Computed values

With DFT (PBE), we obtain for AlB2-type ScB2 a resistivity times mean free path, ρλ (in the basal plane) of 9.399 10⁻¹⁶ Ω m² and a resistivity times mean free path, ρλ (along c) of 11.44 10⁻¹⁶ Ω m².

With PBE+D3(BJ), we obtain for PdTe2 (No. 164) a resistivity times mean free path, ρλ (in the basal plane) of 12.06 10⁻¹⁶ Ω m² and a resistivity times mean free path, ρλ (along c) of 13.04 10⁻¹⁶ Ω m².

Calculations on IrNiCu2 (No. 99) with DFT (PBEsol) yield a resistivity times mean free path, ρλ (in the basal plane) of 6.087 10⁻¹⁶ Ω m² and a resistivity times mean free path, ρλ (along c) of 14.13 10⁻¹⁶ Ω m².

Calculations on AgPt (No. 187) with BLYP yield a resistivity times mean free path, ρλ (in the basal plane) of 7.652 10⁻¹⁶ Ω m² and a resistivity times mean free path, ρλ (along c) of 14.63 10⁻¹⁶ Ω m².